Simulation summary

r2SCAN on HSE06 geometries run on monoclinic zirconium dioxide (space group P2₁/c, #14), nearest-neighbor C_O–Nb_Zr pair, charge -2, spin 1/2, on the O site with 4 Zr at a mean 2.21 Å, about C1 symmetry, nucleus: O with 2 Zr at 2.03 to 2.12 Å and 1 Nb at 2.11 Å, 2.11 Å from the atom with the most spin (remark: in a test radical the isotropic part was over 25% off the all-electron value) finished: isotropic ¹⁷O hyperfine coupling a = 0.64 MHz, axial ¹⁷O hyperfine coupling b (A∥ = a + 2b) = -1.47 MHz
DD-PBE0 on HSE06 geometries run on α-quartz silica (space group P3₂21, #154), Irᵢ, charge +2, spin 1/2, about C1 symmetry, nucleus: O with 2 Si at 1.68 to 1.70 Å and 1 Ir at 2.19 Å, 2.19 Å from the atom with the most spin finished: isotropic ¹⁷O hyperfine coupling a = -2.20 MHz, axial ¹⁷O hyperfine coupling b (A∥ = a + 2b) = -0.74 MHz, quadrupole coupling eQVzz/h of ¹⁷O = 6.44 MHz, net spin on the atom (in its Voronoi cell) = 0.002 electrons
DD-PBE0 on HSE06 geometries run on wurtzite zinc oxide, nearest-neighbor Ag_Zn–V_Zn pair, charge 0, spin 1/2, about Cs symmetry, nucleus: O with 4 Zn at 1.97 to 1.98 Å, 2.98 Å from the atom with the most spin, mean of 2 alike finished: isotropic ¹⁷O hyperfine coupling a = -3.78 MHz, axial ¹⁷O hyperfine coupling b (A∥ = a + 2b) = -5.64 MHz, quadrupole coupling eQVzz/h of ¹⁷O = -0.47 MHz, net spin on the atom (in its Voronoi cell) = 0.030 electrons
DD-PBE0 on HSE06 geometries run on orthorhombic hafnia (HfO₂) (space group Pca2₁, #29), W_Hf, charge 0, spin 1, about C1 symmetry, nucleus: O with 1 W at 2.04 Å and 2 Hf at 2.13 to 2.14 Å, 2.04 Å from the atom with the most spin (remark: the electron may be partly the host's own) finished: isotropic ¹⁷O hyperfine coupling a = 1.89 MHz, axial ¹⁷O hyperfine coupling b (A∥ = a + 2b) = 2.44 MHz, quadrupole coupling eQVzz/h of ¹⁷O = 2.92 MHz, net spin on the atom (in its Voronoi cell) = 0.078 electrons